Calculated properties

Within LDA, CrFe2Al in F-43m (remark: doubtful) is found to have an electronic density of states near the Fermi level (within about 0.2 eV) of 0.742 states/eV per atom, an average Fermi velocity of 2.390 10⁵ m/s, a spin polarisation near the Fermi level of -39.84 % and a largest on-site spin moment of 1.925 μ_B.
Within PBEsol, monoclinic Al<sub>4</sub>PAsSb<sub>2</sub> in Cm, no. 8 (-3% uniaxial strain along [001]) is found to have an electron effective mass of 0.37 m₀.
Y2ErZn6Al6 in Fmmm was studied in HISS, where its electronic density of states near the Fermi level (within about 0.4 eV) equals 0.209 states/eV per atom, its spin polarisation near the Fermi level equals -0.08 % and its largest on-site spin moment equals 3.039 μ_B.
Within PBEsol, trigonal In<sub>4</sub>Bi in P-3m1, no. 164 is found to have an average volume per atom of 27.0 A^3/atom.
Hf2W7 in P-3m1 (-2% biaxial strain in the (0001) plane) was studied in MVS, where its electronic density of states near the Fermi level (within about 0.2 eV) equals 0.723 states/eV per atom.
AuCu3-type uranium trialuminide (+2.25% uniaxial strain along [001], other dimensions held) was studied in LDA (remark: not the ground state), where its net magnetic moment μ equals 0.53 μ_B/atom.
monoclinic In<sub>3</sub>Al<sub>2</sub>Sb<sub>3</sub>P<sub>2</sub> in C2/m, no. 12 was studied in PET-MAD-S 1.6 (machine-learned potential), where its E<sub>f</sub> equals -0.08 eV/atom.
Ag2CdSnSTe3 in Cm (Cm order with 50% unlike pairs) was studied in HSE06, where its E<sub>rel</sub> (reference: Cm ordering, 67% unlike pairs) equals 0.783 meV/atom.